Crystal  Space group  experimental value  Functional  Remark  Result
wurtzite gallium arsenide  -  GaAs (zinc-blende, F-43m): surface energy 0.86 J/m² ((110) face)  r²SCAN+rVV10  -  equilibrium crystal shape (ECS) flatness 1; relative area of the most exposed facet family in the Wulff construction 41 %; surface energy weighted by Wulff facet area fractions 0.83 J/m^2
HfTiNbSnB5  P-6m2, No. 187  -  DFT-r2SCAN  -  equilibrium crystal shape (ECS) flatness 12.97; relative area of the most exposed facet family in the Wulff construction 86 %; surface energy weighted by Wulff facet area fractions 0.49 J/m^2
Y(BF4)3  R3c  -  DFT-r2SCAN  with most of the surface rearranged  equilibrium crystal shape (ECS) flatness 1
NaLi5Mg2V8B18F2  P3m1  -  DFT-r2SCAN  with most of the surface rearranged  equilibrium crystal shape (ECS) flatness 8.39; relative area of the most exposed facet family in the Wulff construction 80 %; surface energy weighted by Wulff facet area fractions 0.62 J/m^2
CsTi24Ta6Ga9C18O6  P-62m  -  DFT-r2SCAN  -  equilibrium crystal shape (ECS) flatness 5.78; relative area of the most exposed facet family in the Wulff construction 76 %; surface energy weighted by Wulff facet area fractions 0.67 J/m^2; formation energy at a particle size of 5 nm -1.094 eV per atom; sphericity of the equilibrium crystal shape 0.57
Sr20Ag33  Immm, No. 71  -  r²SCAN+rVV10  -  equilibrium crystal shape (ECS) flatness 1.29; surface energy weighted by Wulff facet area fractions 0.66 J/m^2; formation energy at a particle size of 5 nm -0.075 eV per atom
W24Mo3TcGeAs  P4mm  -  DFT-r2SCAN  -  equilibrium crystal shape (ECS) flatness 5.51; formation energy at a particle size of 5 nm 0.250 eV per atom
Tl2TiF6  P63mc, No. 186  -  DFT-r2SCAN  with most of the surface rearranged  equilibrium crystal shape (ECS) flatness 1